First-principles data

Compound & Space group & Case & Method & Mean nearest-neighbor separation [Å] & Average nearest-neighbor distance at the 6-coordinate Ti site [Å] \\
\hline
Ti4S7Se & P3m1, No. 156 & at the lattice parameters of Sn4S7Se & r2SCAN+D3(BJ) & 2.495 & 2.501 \\